Simulation summary

Q: What does DFT (PBE) give for cubic Cs2NaInCl6 (Fm-3m) (-0.8% biaxial strain in the (001) plane) (remark: doubtful)?
A: The direction-averaged hole mass mh (harmonic mean) is 1.609 m_0.

Task: estimate the DFT (PBE) result for tetragonal TmVO4 (I4_1/amd) (+2% uniaxial strain along [110]) (remark: doubtful: the gap is so narrow that the bands may be inverted).
Answer: direction-averaged hole mass mh (harmonic mean) 7.241 m_0

Q: What does WC give for trigonal CaMg2PBi (P3m1) (+2.4% biaxial strain in the (11-20) plane)?
A: The direction-averaged hole mass mh (harmonic mean) is 0.174 m_0.

Task: estimate the PBE+D3(BJ) result for W3MoS4Se4 (P3m1) (-1.2% uniaxial strain along [1-100]).
Answer: direction-averaged hole mass mh (harmonic mean) 0.864 m_0, total energy per atom referenced to zero strain 1.882 meV/atom and uniaxial stress (tension positive) -2.637 GPa

Task: estimate the revTPSS result for Tl2CdSe2O6 (R-3m) (on the lattice of K2CdSe2O6).
Answer: direction-averaged hole mass mh (harmonic mean) 1.455 m_0

Q: What does DFT (PBEsol) give for trigonal BaScGeH (P3m1) (on the lattice of BaAlGeH) (remark: doubtful)?
A: The direction-averaged hole mass mh (harmonic mean) is 1.171 m_0.

Q: What does vdW-DF2 give for NaAgBr2 (P3m1) (on the lattice of NaAgCl2)?
A: The direction-averaged hole mass mh (harmonic mean) is 1.097 m_0.

Task: estimate the DFT (PBEsol) result for rhombohedral Al5B2N7 (R3m).
Answer: direction-averaged hole mass mh (harmonic mean) 0.819 m_0

Task: estimate the DFT (PBE) result for hexagonal MoSeTe (P6_3mc).
Answer: direction-averaged hole mass mh (harmonic mean) 1.084 m_0

Q: What does r2SCAN meta-GGA give for a two-dimensional crystal of SnPtS4 (+1% uniaxial strain along a shortest lattice vector)?
A: The direction-averaged hole mass mh (harmonic mean) is 0.487 m_0, the total energy per atom referenced to zero strain is 0.986 meV/atom and the 2D uniaxial stress σ (positive in tension) is 0.887 N/m.

Task: estimate the DFT (PBEsol) result for cubic NaCu3HfSe4 (P-43m).
Answer: direction-averaged hole mass mh (harmonic mean) 0.671 m_0

Q: What does DFT (PBEsol) give for monoclinic ordered Ge0.25Si0.75O2 (C2/m) (+2.4% biaxial strain in the (001) plane)?
A: The direction-averaged hole mass mh (harmonic mean) is 1.329 m_0 and the half-trace of the in-plane stress tensor (compression negative) is 12.20 GPa.

Task: estimate the GLLB-SC result for Ga3P2As (P3m1) (+1.6% biaxial strain in the (0001) plane, other dimensions held).
Answer: direction-averaged hole mass mh (harmonic mean) 0.188 m_0

Q: What does GLLB-SC give for trigonal Sn2GeSeTe2 (P3m1) (-0.5% biaxial strain in the (0001) plane) (remark: doubtful)?
A: The direction-averaged hole mass mh (harmonic mean) is 0.093 m_0.

Task: estimate the r2SCAN meta-GGA result for triclinic TiSi2GeO8 (P-1) (at 16 GPa).
Answer: direction-averaged hole mass mh (harmonic mean) 1.408 m_0

Q: What does AM05 give for orthorhombic GaAl2Sb3 (Imm2)?
A: The direction-averaged hole mass mh (harmonic mean) is 0.124 m_0.

Q: What does DFT (PBE) give for rhombohedral ordered LiTa0.5Nb0.5O3 (R3) (+1.6% uniaxial strain along [0001], other dimensions held)?
A: The direction-averaged hole mass mh (harmonic mean) is 1.862 m_0, the total energy per atom referenced to zero strain is 1.722 meV/atom and the uniaxial stress (tension positive) is 3.629 GPa.

Task: estimate the MS2 result for Zn4SSeTe2 (P3m1).
Answer: direction-averaged hole mass mh (harmonic mean) 0.305 m_0

Q: What does r2SCAN meta-GGA give for trigonal SrZn2N2 (P-3m1)?
A: The direction-averaged hole mass mh (harmonic mean) is 0.282 m_0.

Q: What does DFT (PBEsol) give for monoclinic HfSi5N8 (Pm) (+1.2% biaxial strain in the (001) plane)?
A: The direction-averaged hole mass mh (harmonic mean) is 1.123 m_0, the total energy per atom referenced to zero strain is 3.487 meV/atom and the half-trace of the in-plane stress tensor (compression negative) is 4.169 GPa.

Q: What does DFT (PBE) give for defect chalcopyrite CdIn2Te4 (+1.6% uniaxial strain along [001], other dimensions held)?
A: The direction-averaged hole mass mh (harmonic mean) is 0.200 m_0.

Q: What does revPBE+D3(BJ) give for orthorhombic NaOH (-1.5% uniaxial strain along [100]) (remark: doubtful)?
A: The direction-averaged hole mass mh (harmonic mean) is 2.354 m_0.

Task: estimate the r2SCAN meta-GGA result for rhombohedral LiAuCl2 (R-3m).
Answer: direction-averaged hole mass mh (harmonic mean) 0.969 m_0

Task: estimate the PBE+SOC result for a two-dimensional crystal of SbNbC2 (+2.4% uniaxial strain in its plane, at right angles to a shortest lattice vector).
Answer: direction-averaged hole mass mh (harmonic mean) 0.685 m_0

Task: estimate the GFN1-xTB (tight binding) result for monoclinic ordered Ge0.5Si2.5N4 (Pm) (+3% biaxial strain in the (001) plane).
Answer: direction-averaged hole mass mh (harmonic mean) 1.802 m_0, total energy per atom referenced to zero strain 20.09 meV/atom and half-trace of the in-plane stress tensor (compression negative) 9.035 GPa

Task: estimate the DFT (PBE) result for tetragonal ordered Ba0.5Ca0.5TiO3 (P4mm) (-3% biaxial strain in the (001) plane).
Answer: direction-averaged hole mass mh (harmonic mean) 1.521 m_0, total energy per atom referenced to zero strain 8.266 meV/atom and half-trace of the in-plane stress tensor (compression negative) -3.460 GPa

Task: estimate the DFT (PBE) result for cubic CaF2 (Fm-3m) (+1% biaxial strain in the (001) plane).
Answer: direction-averaged hole mass mh (harmonic mean) 2.012 m_0, total energy per atom referenced to zero strain 1.173 meV/atom and half-trace of the in-plane stress tensor (compression negative) 1.678 GPa

Q: What does DFT (PBE) give for cubic Mg2ZrO4 (Fd-3m)?
A: The direction-averaged hole mass mh (harmonic mean) is 1.785 m_0, the Hill-averaged shear modulus GH is 62.28 GPa, the Hill-averaged Young's modulus is 163.0 GPa, the c11 is 194.1 GPa and the c12 is 116.1 GPa.

Task: estimate the DFT-LDA result for rhombohedral CuNbO3 (R-3c).
Answer: direction-averaged hole mass mh (harmonic mean) 2.021 m_0

Task: estimate the r2SCAN meta-GGA result for cubic ordered K1.5Li0.5O (Pn-3m).
Answer: direction-averaged hole mass mh (harmonic mean) 4.084 m_0

Task: estimate the r2SCAN meta-GGA result for tetragonal Sr3ZrTi2O9 (P4/mmm) (remark: doubtful).
Answer: direction-averaged hole mass mh (harmonic mean) 1.295 m_0

Q: What does r²SCAN+rVV10 give for rhombohedral PtO8ICl (R3) (remark: doubtful)?
A: The direction-averaged hole mass mh (harmonic mean) is 5.054 m_0.